Calculated properties

r²SCAN+rVV10 predicts that monoclinic potassium hexachlorotantalate(V) (C2/c) has a cell volume per atom of 25.9 Å³/atom.